Antisite N on the Ga sublattice in wurtzite GaN (charge -1, spin 1/2, about Cs symmetry, nucleus: Ga with 4 N at 1.92 to 1.99 Å, 2.75 Å from the atom with the most spin, mean of 2 alike) was studied in PBEsol on HSE06 geometries (remark: the isotropic part lacks core polarization), where its isotropic hf interaction constant a of ⁶⁹Ga equals 201 MHz and its ⁶⁹Ga anisotropic hyperfine parameter b (A∥ = a + 2b) equals 10.3 MHz.